{"compound": "the aqueous cleavage of the Si-O bond of SiH2(OH)-OSiH3 (a cluster model of hydrogen silsesquioxane) by water", "system": "3 further explicit waters, in pure water, an alternative to the lowest path found, associative path", "method": "r2SCAN-D4/SMD//B3LYP-D4", "remark": "this method missed its lab check; the vibrations don't confirm a saddle", "Gibbs energy barrier at 25 °C (largest rise from the reactants or any minimum reached first) [kJ/mol]": 70.2}
{"compound": "the aqueous cleavage of the Si-N bond of SiF3-N(SiH3)2 (a cluster model of silicon nitride) by H2PO4⁻", "system": "3 further explicit waters, etchant at 1 mol/L, a second alternative to the lowest path found, associative path", "method": "LC-ωPBE-D3(BJ)/SMD//B3LYP-D4", "remark": "this method missed its lab check; ωB97M-V's Si-N barriers are far below those from measured etch rates", "Gibbs energy barrier at 25 °C (largest rise from the reactants or any minimum reached first) [kJ/mol]": 46.5}